DFT results

1. CdZn3S3Te (Cm), +1.5% uniaxial strain along [100]: r2SCAN lowest zone-center optical phonon frequency (negative if imaginary) 32.23 cm^-1
2. ordered Rb0.5K0.5LiSe (P4mm): LDA lowest zone-center optical phonon frequency (negative if imaginary) 80.70 cm^-1, orientationally averaged electronic relative permittivity εr,∞ 4.262, static refractive index n(0) averaged over directions 2.064, birefringence (ne − no) -0.052